We ran r²SCAN+rVV10 on the etch step *MoF2 + *F → MoF3(g) (the Mo is an adatom, and takes F from the terrace) on Mo(110) with a terrace F density of 3.6 per nm² (in-plane supercell area: 1.12 nm2) (remark: the open-shell product is less sure) and found that its zero-point correction to the reaction energy (to the separated products) is -0.04 eV.
When the etch step *TiBr + HBr(g) → *TiBr-Br + H (on 1 O) (HBr splitting its H-Br bond; once the site has reacted with 1 HBr) on clean anatase TiO2(101) surface (lateral cell size: 1.16 nm²) is calculated with r²SCAN+rVV10 (remark: other bonds change too; the product isn't quite the equation's), the zero-point correction to the reaction energy (from the separated reactants to the product) is 0.14 eV.
When the etch step ClF3(g) → ClF2 (on 1 Ge) + F (on 1 Ge) (ClF3 breaking its Cl-F bond) on bare Ge(100), with buckled dimers (p(2×2)) (1.28 nm² cell) is calculated with r²SCAN+rVV10, the zero-point correction to the reaction energy (from the separated reactants to the product) is 0.00 eV.
When the ligand transfer F* + SiCl4 → Cl* + SiFCl3, which hands Cl to a top Al atom (originally bonded to 6 F; already with 1 Cl in place of as many F) on 6-fold site of α-AlF3(01-12) (in-plane supercell area: 1.92 nm2) is calculated with r²SCAN+rVV10 (remark: the product has a lower form), the zero-point correction to the reaction energy (from the separated reactants to the separated products) is -0.01 eV.
We ran r²SCAN+rVV10 on the reaction GeCl2(g) → GeCl2* (addition to dangling bonds; the Ge atom bridges the two sites) at the two atoms of one dimer (bare Ge and bare Ge) on clean Si(001)-(2×1) (2.36 nm² simulation cell) and found that its zero-point correction to the reaction energy (from the separated reactants to the product) is 0.04 eV.
We ran r²SCAN+rVV10 on the etch step CCl4(g) → CCl3 (near the surface, with no covalent bond to it) + Cl (on 2 Hf), where the CCl3 is held as a cation (CCl4 breaking its C-Cl bond) on bare monoclinic HfO2(001) (1.06 nm² cell) (remark: the product is barely a minimum; the surface is metastable, as it has a lower form) and found that its zero-point correction to the reaction energy (from the separated reactants to the product) is 0.02 eV.
When the etch step *AlCl + *Cl → AlCl2(g) (the Al is an adatom, and takes Cl from the terrace) on RuAl(110) with 4.0 Cl per nm² on its terrace (in-plane supercell area: 1.00 nm2) is calculated with r²SCAN+rVV10 (remark: r2SCAN+rVV10's magnetism here may be an artefact; the open-shell product is less sure), the zero-point correction to the reaction energy (to the separated products) is -0.05 eV.
We ran r²SCAN+rVV10 on the reaction Ge2H6(g) → GeH3* + GeH3* (dissociative adsorption; the two halves go to facing atoms of two dimer rows) at whichever two nearby dimer atoms give the lowest path (bare Si and bare Si) on Si(001)-2×1, clean, simulated with four surface dimers per cell (1.18 nm² simulation cell) (remark: a state with two lone dangling bonds may have a lower, spin-polarized form; its electronic state is in doubt) and found that its zero-point correction to the reaction energy (from the separated reactants to the product) is 0.05 eV.
When the etch step *ReCl2 + *Cl → ReCl3(g) (the Re is an adatom, and takes Cl from the terrace) on Re(0001) with 5.7 Cl per nm² on its terrace (1.05 nm² cell) is calculated with r²SCAN+rVV10 (remark: the open-shell product is less sure), the zero-point correction to the reaction energy (to the separated products) is -0.04 eV.
We ran r²SCAN+rVV10 on the reaction Al-N + HF → Al-F + H-N of one molecule with one Al-N bond in amorphous AlN (at one 1.99 Å bond picked as typical, with the attacked Al bonded to 4 N, and the leaving N to 4 Al at angles of 102°, 103° and 126° to the bond) (remark: a learned potential made the glass; other bonds change too; the molecule falls apart with no barrier) and found that its zero-point correction to the reaction energy (from the free gas and the empty glass) is 0.15 eV.
When the etch step (*O)3Si(CH3) + HF(g) + H2O(g) → (*O)3SiF + CH4(g) + H2O(g) (HF replacing CH3, with H2O as the proton's relay) on amorphous SiO2 with 4.1 Si-CH3 per nm² (at a site where one Si atom starts bonded to O at 1.62, O at 1.64, O at 1.67, C at 1.85 Å, 1.45 nm² cell) is calculated with r²SCAN+rVV10 (remark: may include the release of crowding strain; one patch of a glass that a learned potential made; one site of one small amorphous model), the zero-point correction to the reaction energy (from the separated reactants to the separated products) is 0.04 eV.
When the reaction Mg-O + H2O → Mg-OH + H-O of one molecule with one Mg-O bond in MgSiO3 in the amorphous state (one typical site with d(Mg–O) = 1.99 Å, CN(attacked Mg) = 5 O, CN(leaving O) = 1 Si + 2 Mg, angles at O = 121° and 145° to this bond) is calculated with r²SCAN+rVV10 (remark: a learned potential made the glass; other bonds change too; the attacked bond doesn't fully break; the product is barely a minimum), the zero-point correction to the reaction energy (from the free gas and the empty glass) is 0.13 eV.
When the etch step (*N)2(*NH)Si(OH) + HF(g) + HF(g) → (*N)2(*NH)SiF + HF(g) + H2O(g) (HF replacing OH, with a second HF as the proton's relay) on β-Si3N4(0001) with 6.0 OH and 6.0 NH per nm² (1.50 nm² cell) is calculated with r²SCAN+rVV10 (remark: the surface is metastable, as it has a lower form), the zero-point correction to the reaction energy (from the separated reactants to the separated products) is 0.00 eV.
We ran r²SCAN+rVV10 on the reaction P (second layer) + Si (top layer) → P (top layer) + Si (second layer) (direct exchange between the top two layers; the two bonded atoms swap places directly, with no adatom or vacancy to help) on clean silicon (001) 2×1 surface under an equibiaxial in-plane strain of −1.5% (2.29 nm² simulation cell) and found that its zero-point correction to the reaction energy is 0.01 eV.
We ran r²SCAN+rVV10 on the ligand transfer F* + Al(CH3)3 → CH3* + AlF(CH3)2, which hands CH3 to a top Ga atom (originally bonded to 3 F and 2 O; already with 1 CH3 in place of as many F) on fluorinated (010)-oriented beta-phase Ga2O3, fluorine areal density 11.6×10¹⁴ cm⁻² (in-plane supercell area: 1.37 nm2) (remark: the surface is metastable, as it has a lower form) and found that its zero-point correction to the reaction energy (from the separated reactants to the separated products) is 0.03 eV.
When the reaction Si-N + HF → Si-F + H-N of one molecule with one Si-N bond in hydrogenated amorphous silicon nitride (a-SiN:H, 20 at.% H, Si44N62H26 supercell) (attack at the Si of one SiN4 unit, 1.76 Å bond taken as typical, leaving N shared by 3 Si at 120° and 122° to this bond) is calculated with r²SCAN+rVV10 (remark: the glass is a bond-switching model; other bonds change too; the attacked bond doesn't fully break), the zero-point correction to the reaction energy (from the free gas and the empty glass) is 0.12 eV.
We ran r²SCAN+rVV10 on the etch step *AlF2 + HF(g) → *AlF2-F + H (on 1 O) (HF splitting its H-F bond) on fluorinated α-Al2O3(0001), with 5.1 terminal F and 5.1 bridging F per nm² (lateral cell size: 1.37 nm²) (remark: other bonds change too; the product isn't quite the equation's) and found that its zero-point correction to the reaction energy (from the separated reactants to the product) is 0.12 eV.
We ran r²SCAN+rVV10 on the etch step *Al + *Cl → AlCl(g) (the Al is an adatom, and takes Cl from the terrace) on Al(111) with a terrace Cl density of 0.9 per nm² (in-plane supercell area: 1.10 nm2) and found that its zero-point correction to the reaction energy (to the separated products) is -0.03 eV.
When the reaction Br* + H* → HBr(g) (recombinative desorption) at an atom of a step's edge and a top atom bonded to it (C-Br and Si-H) on otherwise H-terminated 4H-SiC(0001) with bilayer steps (2.62 nm² simulation cell) is calculated with r²SCAN+rVV10, the zero-point correction to the reaction energy (to the separated products) is -0.10 eV.
We ran r²SCAN+rVV10 on the etch step *GeF2 + HCl(g) → *GeF2-Cl + H (on 1 O) (HCl splitting its H-Cl bond) on fluorinated rutile GeO2(110), with 5.6 terminal F and 5.6 bridging F per nm² (at a site with one Ge that starts bonded to O at 1.84, O at 1.84, O at 1.86, O at 1.86, F at 1.92 and F at 1.92 Å, 1.07 nm² cell) (remark: other bonds change too; sensitive to the slab's thickness; the product isn't quite the equation's) and found that its zero-point correction to the reaction energy (from the separated reactants to the product) is 0.17 eV.
When the ligand transfer F* + Hhfac → hfac* + HF, which hands hfac to the added Hf atom (originally bonded to 6 F) on HfF4(100) with a single HfF4 unit added (in-plane supercell area: 1.52 nm2) is calculated with r²SCAN+rVV10 (remark: the product has a lower form), the zero-point correction to the reaction energy (from the separated reactants to the separated products) is -0.10 eV.
When the reaction InMe3 → InMe2* + Me* (dissociative adsorption) on bare Ru(0001) (1.01 nm² cell) is calculated with r²SCAN+rVV10, the zero-point correction to the reaction energy (from the separated reactants to the product) is -0.05 eV.
When the reaction SiH3CH3(g) → SiH2CH3* + H* (dissociative adsorption; SiH2CH3 goes to the Ge atom and H to the B atom) at the two atoms of one dimer (bare Ge and bare B) on clean Ge(001)-(2×1) (2.56 nm² simulation cell) is calculated with r²SCAN+rVV10, the zero-point correction to the reaction energy (from the separated reactants to the product) is 0.07 eV.
When the reaction N (adatom) + Si (top layer) → N (top layer) + Si (adatom) (an adatom's exchange into the top layer) on clean silicon (001) 2×1 surface under an equibiaxial in-plane strain of +3.0% (2.51 nm² simulation cell) is calculated with r²SCAN+rVV10 (remark: a bare dimer is flat rather than buckled in some state; on this stretched face a flat dimer may be lower), the zero-point correction to the reaction energy is -0.03 eV.